Simulation summary

formula, case, functional, remark, mean static dielectric constant at fixed strain, "strain-clamped static relative permittivity normal to the film, fourfold axis perpendicular to the film normal", "lowest principal low-frequency permittivity at constant strain, electronic plus ionic", middle eigenvalue of the static dielectric tensor at fixed strain, maximum principal value of the clamped static dielectric tensor (constant strain)
tetragonal (P42/nmc) Hf0.5Zr0.5O2 with Ga on 12.5% of the cation sites and compensating vacancies on 3.12% of the O sites, "clamped to the polar phase's (001) plane at 0% biaxial strain, in its own lowest orientation, one quasi-random Hf14Zr14Ga4O62 cell", LDA, "the same calculation in r2SCAN+rVV10 missed its lab check; the tetragonal cell is distorted, and is tetragonal only on average", 34.2, 30.5, 21.1, 28.4, 53.2